rhombohedral Bi4As3 (space group #166), Sb-for-Bi substitution (Sb_{Bi}) (3-fold site), 1 in every 16 substituted; r2SCAN meta-GGA (remark: doubtful: the cells may differ in a second way, such as a distortion that only some of them made, so their differences needn't come from the stated change); unit-cell parameter a: 4.047 Å; lattice constant c: 42.85 Å; mean dopant-site bond length (CN = 3): 2.677 Å; ΔV/V (per-atom volumes): 3.483 %
MgHfO3 (space group R-3), (10-11) surface, 8.7 Å film; mTASK; theoretical band-gap energy: 5.90 eV